Simulation summary

HSE06 gives Al1 Co2 Si2 in P-3m1 (-2% (0001) biaxial strain) an average DOS within approximately ±0.2 eV of the Fermi level of 0.194 states/eV per atom.

vdW-DF3-opt2 gives Au1 Cu4 in I4/mmm an average DOS within approximately ±0.2 eV of the Fermi level of 0.284 states/eV per atom.

PET-OMat-S (machine-learned potential) gives ordered Na0.5Li0.5NbSe2 in P-3m1 a bulk elastic modulus of 66 GPa.

CAM-B3LYP gives O3 S1 Zn4 in I-42m a calculated bandgap of 5.27 eV.

PBEsol gives Ag3 Mn1 in Pm-3m (in the MnPt3 lattice) a net spin moment of 1.03 μ_B/atom.

PET-OMat-S (machine-learned potential) predicts that Ba6 N6 O1 Tc2 in R-3 has an average volume per atom of 22.6 Å3/atom.

r2SCAN gives Bi1 P3 Y4 in Pm-3m a bulk elastic modulus of 80 GPa.

PBEsol predicts that Al4 O8 Si1 in C2/m (-1.2% (001) biaxial strain) has an average volume per atom of 9.4 Å3/atom.

r²SCAN+D3(BJ) gives C6H16ClN in P31c (pressurized to 1 GPa) a calculated minimum direct band gap of 6.760 eV.

HSE06 predicts that Na2 Se2 Sr1 in P-3m1 (-1% (11-20) biaxial strain) has an a-axis length of 4.589 Å, a unit cell dimension c of 7.452 Å, a ρ_calc of 3.532 g/cm^3, an average nearest-neighbor distance of 2.910 Å, a shortest Se–neighbor distance in the first coordination shell of 2.849 Å and a d_max from Se to its first coordination shell of 3.181 Å.

r²SCAN+rVV10 gives 1T-NbS2 (uniaxial strain ∥ [0001]: -1.5%) a calculated bandgap of 0.00 eV. In the lab, unstrained NbS2 (2H, P63/mmc) shows a band gap of 0 eV (a metal, no gap).

r²SCAN+D3(BJ) predicts that S1 Se7 Sn3 Ta1 in P3m1 (+1% (0001) biaxial strain) has an average DOS within approximately ±0.4 eV of the Fermi level of 0.218 states/eV per atom, a strain energy Es of 2.274 meV per atom and an avg. in-plane stress (+ = tension) of 1.408 GPa.

optB86b-vdW predicts that C6 Cr1 Nb2 Ta3 in P3m1 (uniaxial [1-100] strain of -4.5%, laterally clamped) has a calculated bandgap of 0.00 eV.

MACE-MPA-0 (machine-learned potential) predicts that Hf2 O6 Pb1 Sr1 in Imm2 (+1.5% (100) biaxial strain) has an average volume per atom of 14.4 Å3/atom.

HSE06 gives Hf5Al2N3 in R-3m (+1% uniaxial strain along [11-20]) an average DOS within approximately ±0.2 eV of the Fermi level of 0.267 states/eV per atom.

PET-OMat-S (machine-learned potential) gives SrCrO2 in P4/mmm (on the lattice of SrCuO2) an elastic stiffness constant C44 of 69.89 GPa, a Poisson's ratio (Hill) of 0.201, a longitudinal sound velocity vl (polycrystalline) of 6.955 km/s, a shear sound speed (polycrystalline) of 4.254 km/s and a θD from elastic constants of 586.3 K.

r2SCAN gives Co1 Pd2 Rh2 in I4/mmm (in the CoPt2Pd2 lattice) an average nearest-neighbor distance of 2.649 Å and a mean distance d_avg of the 12 nearest atoms from the Rh site of 2.712 Å.

GLLB-SC gives an ultrathin sheet of In1 Se1 (uniaxial ε = +0.8% along the shortest lattice translation) a calculated bandgap of 2.57 eV.

HSE06 predicts that Al3 B1 N6 Sc2 in R3 (in the Ga2Al3BN6 lattice) has a calculated bandgap of 4.68 eV.

MGGAC gives Hg2 K1 P1 Se4 in I222 (remark: doubtful) an orientationally averaged effective hole mass (harmonic average) of 0.398 m0.

r2SCAN gives O2 Sn2 Ti5 V1 in Amm2 (pressurized to 6 GPa) an average volume per atom of 14.2 Å3/atom.

PET-OMat-S (machine-learned potential) predicts that C5 Cr1 Mo2 W2 in Cm has a shear sound speed (polycrystalline) of 4.622 km/s and a θD from elastic constants of 704.8 K.

r2SCAN predicts that ZnN6 in C2 (at 6 GPa) has an average volume per atom of 11.3 Å3/atom.

vdW-DF-cx gives RuRh2Al3 in P-3m1 an average DOS within approximately ±0.2 eV of the Fermi level of 0.196 states/eV per atom.

PBEsol predicts that VNiGe in P-6m2 has an average DOS within approximately ±0.2 eV of the Fermi level of 1.067 states/eV per atom and an average Fermi velocity of 1.826 10⁵ m/s.

TM predicts that VCuCd2 in P4/mmm has an average DOS within approximately ±0.4 eV of the Fermi level of 0.644 states/eV per atom and a highest spin moment of any atom of 2.375 Bohr magnetons.

AM05 predicts that C3IN in P21/m (at 3 GPa) has a calculated minimum direct band gap of 2.835 eV.

SOGGA gives ordered Mg0.25Zn0.75Se0.75Te0.25 in R3m an orientationally averaged effective hole mass (harmonic average) of 0.251 m0.

PBEsol predicts that ordered Zn0.375Hg0.625Se0.5Te0.5 in Cm has an average volume per atom of 29.1 Å3/atom.

PBEsol gives La2 O7 Pd2 in Fd-3m (remark: doubtful) an average high-frequency dielectric constant of 9.577 and a long-wavelength index of refraction (isotropic average) of 3.095.

LDA+U gives K1 Sc1 Te4 in P4/nbm an average volume per atom of 29.7 Å3/atom.

rVV10 gives C26H26S2 in P-1 (pressurized to 3 GPa) (remark: doubtful: the cell isn't fully relaxed) a calculated minimum direct band gap of 2.106 eV.